Computed values

Calculations on ordered Cs₀.₅Na₀.₅VO₃ (C2/c, no. 15) with r2SCAN meta-GGA yield a ΔE_f of -2.47 eV/atom. With r2SCAN+rVV10, we obtain for Cs₃LaHo₂Se₆ (cesium lanthanum holmium selenide) (C2/m, no. 12) a ΔE_f of -2.05 eV/atom. Calculations on intermetallic Y₃Co₂Al₅ (P4/mbm, no. 127) with r2SCAN meta-GGA yield a ΔE_f of -0.49 eV/atom. Calculations on intermetallic SrCa₈Ir₂ (C2/m, no. 12) with r2SCAN meta-GGA yield a ΔE_f of -0.20 eV/atom. With r2SCAN meta-GGA, we obtain for BaGe₂ (barium germanide) (Pnma, no. 62) a ΔE_f of -0.63 eV/atom. With r2SCAN meta-GGA, we obtain for intermetallic Sc₅Mg₂Ni₂Pd (P4/mbm, no. 127) a ΔE_f of -0.40 eV/atom. Calculations on ordered Cs₀.₅K₁.₅AgSb (Pm, no. 6) with r2SCAN+rVV10 yield a ΔE_f of -0.47 eV/atom. Calculations on Li₂AgScI₆ (lithium silver scandium iodide) (R3, no. 146) with r2SCAN+rVV10 yield a ΔE_f of -1.16 eV/atom. With r2SCAN meta-GGA, we obtain for Au₃SiBi (Imma, no. 74) a ΔE_f of 0.03 eV/atom. Calculations on intermetallic Ag₂Zn₄Al₃ (C2/m, no. 12) with r2SCAN meta-GGA yield a ΔE_f of 0.03 eV/atom. Calculations on PtAuSb₄ (platinum gold antimonide) (P2₁/c, no. 14) with r2SCAN meta-GGA yield a ΔE_f of -0.28 eV/atom. Calculations on Ti4AlSnN2 (P-6m2) with r2SCAN meta-GGA yield a ΔE_f of -1.21 eV/atom. With r2SCAN meta-GGA, we obtain for intermetallic Ca₃Rh (Pnma, no. 62) a ΔE_f of -0.30 eV/atom. Calculations on intermetallic YCrFe₁₁ (Imm2, no. 44) with r2SCAN meta-GGA yield a ΔE_f of 0.02 eV/atom. With r2SCAN+U, we obtain for CoNa₂H₂F₈ (C2/m, no. 12) a ΔE_f of -2.19 eV/atom. Calculations on CrKP₂S₇ (C2, no. 5) with r2SCAN meta-GGA yield a ΔE_f of -0.72 eV/atom. With r2SCAN meta-GGA, we obtain for Na₂In₂IrO₆ (sodium indium iridium oxide) (C2/m, no. 12) a ΔE_f of -1.55 eV/atom. Calculations on LaVGe (P4/nmm) with r2SCAN meta-GGA yield a ΔE_f of -0.56 eV/atom. With r2SCAN meta-GGA, we obtain for intermetallic Sc₃RhPd₂Sn₃ (P6̄2m, no. 189) a ΔE_f of -0.92 eV/atom. Calculations on Sr₂Pd₆GaSi (strontium palladium gallium silicide) (C2/m, no. 12) with r2SCAN meta-GGA yield a ΔE_f of -0.68 eV/atom. Calculations on HfTaVO₆ (hafnium tantalum vanadium oxide) (P4₂nm, no. 102) with r2SCAN+U yield a ΔE_f of -3.25 eV/atom. With r2SCAN+rVV10, we obtain for LiTlAl₂Br₈ (lithium thallium aluminum bromide) (P3̄, no. 147) a ΔE_f of -1.32 eV/atom. Calculations on intermetallic EuLuPd₂ (P4/mmm, no. 123) with r2SCAN meta-GGA yield a ΔE_f of -0.82 eV/atom. Calculations on intermetallic CaLaCu₃ (Cmcm, no. 63) with r2SCAN meta-GGA yield a ΔE_f of -0.15 eV/atom.